Calculations on the reaction O(surface) + Br2(g) → 2 Br(surface) + 1/2 O2(g) on initially bare (110)-oriented rutile GeO2 after replacement of 0.9 × 10¹⁴ O atoms/cm² with 2 Br per atom removed (1.07 nm² cell) with RPBE//r²SCAN+rVV10 (remark: not checked against measurements; sensitive to the slab's thickness) yield a mean reaction energy (from zero up to this coverage) of 0.96 eV.
With r²SCAN+rVV10, we obtain for the reaction F(g) → F(surface) on F-covered Si(111) at 11.7 F atoms/nm², starting from the clean (2×2) reconstruction with adatoms and rest atoms (1.53 nm² cell) (remark: this method missed its lab check on metals; a rebuilt layer, which a real surface needn't reach) a mean reaction energy (from zero up to this coverage) of -5.55 eV.
Calculations on the reaction O(surface) + H2S(g) → S(surface) + H2O(g) on surface obtained from bare monoclinic WO3(001) by removing 3.7 O per nm² and filling the vacated sites with S (1.08 nm² cell) with rev-vdW-DF2//r²SCAN+rVV10 (remark: not checked against measurements) yield a mean reaction energy (from zero up to this coverage) of 0.09 eV and a mean reaction energy (from 2.8 per nm² up to this coverage) of 0.09 eV.
Calculations on the reaction H2O(g) → O(surface) + H2(g) on dimerized Ge(100)-(2×1) surface with one H per dimer atom, after 18.8 O/nm² are adsorbed (1.28 nm² cell) with HSE06//r²SCAN+rVV10 (remark: r2SCAN+rVV10 missed its lab check on metals; a rebuilt layer, which a real surface needn't reach) yield a mean reaction energy (from zero up to this coverage) of 0.04 eV.
Calculations on the reaction O(surface) + 2 HBr(g) → 2 Br(surface) + H2O(g) on initially clean α-Al2O3(1-102) slab in which 4.1 oxygen atoms per nm² have each been exchanged for 2 Br (1.22 nm² cell) with HSE06//r²SCAN+rVV10 (remark: not checked against measurements; a rebuilt layer, which a real surface needn't reach) yield a mean reaction energy (from zero up to this coverage) of -0.76 eV and a mean reaction energy (from 1.6 per nm² up to this coverage) of -0.55 eV.
Calculations on the reaction HF(g) → F(surface) + 1/2 H2(g) on F-covered GaAs(110) at a coverage of 13.3 F atoms/nm², starting from the clean surface (1.35 nm² cell) with RPBE//r²SCAN+rVV10 (remark: r2SCAN+rVV10 missed its lab check on metals; a rebuilt layer, which a real surface needn't reach) yield a mean reaction energy (from zero up to this coverage) of -0.33 eV.
Calculations on the reaction H(surface) + HI(g) → I(surface) + H2(g) on 4H-SiC(0001) surface with every top-layer Si capped by one H, after 12.2 H per nm² are exchanged for I (0.98 nm² cell) with RPA@PBEsol//r²SCAN+rVV10 (remark: r2SCAN+rVV10 missed its lab check on metals; a rebuilt layer, which a real surface needn't reach; on the hexagonally stacked one of this polytype's two terraces) yield a mean reaction energy (from zero up to this coverage) of 0.77 eV.
With RPA@PBEsol//r²SCAN+rVV10, we obtain for the reaction O(surface) + H2S(g) → S(surface) + H2O(g) on bixbyite Y2O3(111), initially bare, in which S has replaced 9.3 O nm⁻² (1.94 nm² cell) (remark: not checked against measurements; a rebuilt layer, which a real surface needn't reach) a mean reaction energy (from zero up to this coverage) of 0.24 eV.
Calculations on the reaction 1/2 H2(g) → H(surface) on initially clean Ru(10-10) after adsorption of 8.7 H atoms per nm² (0.92 nm² cell) with RPBE//r²SCAN+rVV10 (remark: r2SCAN+rVV10 missed its lab check; its electronic state is in doubt; r2SCAN+rVV10's magnetism here may be an artefact) yield a mean reaction energy (from zero up to this coverage) of -0.45 eV and a mean reaction energy (from 6.5 per nm² up to this coverage) of -0.46 eV.
With RPBE//r²SCAN+rVV10, we obtain for the reaction 1/2 Cl2(g) → Cl(surface) on initially bare Co(0001), after adsorbing 4.8 Cl per nm² (0.63 nm² cell) (remark: r2SCAN+rVV10 missed its lab check) a mean reaction energy (from zero up to this coverage) of -1.86 eV and a mean reaction energy (from 1.6 per nm² up to this coverage) of -1.84 eV.
With r²SCAN+rVV10, we obtain for the reaction H2S(g) → S(surface) + H2(g) on initially bare W(110), after adsorbing 14.2 S per nm² (0.85 nm² cell) (remark: this method missed its lab check; a rebuilt layer, which a real surface needn't reach) a mean reaction energy (from zero up to this coverage) of -1.82 eV.
With r²SCAN+rVV10, we obtain for the reaction S(g) → S(surface) on initially clean Rh(100) after adsorption of 7.0 S atoms per nm² (1.15 nm² cell) (remark: this method missed its lab check; its electronic state is in doubt; r2SCAN+rVV10's magnetism here may be an artefact) a mean reaction energy (from zero up to this coverage) of -6.22 eV.